Calculated properties

We ran HSE06 on a Cr–C defect pair (Cr_i–C_Si) in diamond cubic Si (charge 0, spin 2, about Cs symmetry, nucleus: Si with 4 Si at 2.36 Å, 3.3 Å from the atom with the most spin) (remark: the isotropic part lacks core polarization) and found that its isotropic HFCC of ²⁹Si is -8.49 MHz and its axial component b of the ²⁹Si hyperfine tensor (A∥ = a + 2b) is 0.35 MHz. When an O–P defect pair (O_i–P_Si) in 4H-CSi (4H polytype, charge 0, spin 1/2, on the hexagonal site of Si, about Cs symmetry, nucleus: Si with 4 C at 1.84 to 1.88 Å, 2.75 Å from the atom with the most spin) is calculated with PBEsol on HSE06 geometries (remark: this charge is never the stable one; the isotropic part lacks core polarization), the isotropic HFCC of ²⁹Si is -16.3 MHz and the axial component b of the ²⁹Si hyperfine tensor (A∥ = a + 2b) is -0.70 MHz. When a Mn substitutional on Si in beta-N4Si3 (charge -2, spin 5/2, about Cs symmetry, nucleus: Si with 4 N at 1.65 to 1.76 Å, 3.13 Å from the atom with the most spin, mean of 2 alike) is calculated with HSE06 (remark: the isotropic part lacks core polarization), the isotropic HFCC of ²⁹Si is -3.61 MHz and the axial component b of the ²⁹Si hyperfine tensor (A∥ = a + 2b) is -0.48 MHz. We ran HSE06 on a Zn substitutional on Si in low quartz (O2Si) (charge -1, spin 1/2, about C2 symmetry, nucleus: Si with 4 O at 1.60 to 1.61 Å, 4.1 Å from the atom with the most spin, mean of 2 alike) (remark: the isotropic part lacks core polarization) and found that its isotropic HFCC of ²⁹Si is -0.79 MHz and its axial component b of the ²⁹Si hyperfine tensor (A∥ = a + 2b) is -0.24 MHz.